Simulation summary

We ran DFT-PBEsol on the rhombohedral Fe₃CoNi₃ (112̄0) surface [R3m] (6.2 Å film) and found that its mean density of states in a window of roughly ±0.2 eV centred on E_F is 1.029 states/eV per atom, its spin polarisation near the Fermi level is -70.84 % and its maximum spin magnetic moment on a single atom is 2.965 Bohr magnetons.
We ran r2SCAN+SOC on the (110) surface of MoRhPt [I4mm] (5.8 Å film) and found that its mean density of states in a window of roughly ±0.2 eV centred on E_F is 1.134 states/eV per atom.
We ran hybrid DFT (HSE06) on the (110) surface of Ir3Pt [P4/mmm] (9.6 Å film) and found that its mean density of states in a window of roughly ±0.2 eV centred on E_F is 0.825 states/eV per atom.
When SrNiCu2 [R3m] is calculated with hybrid DFT (HSE06), the mean density of states in a window of roughly ±0.2 eV centred on E_F is 0.340 states/eV per atom and the Fermi velocity averaged over the Fermi surface is 7.143 10⁵ m/s.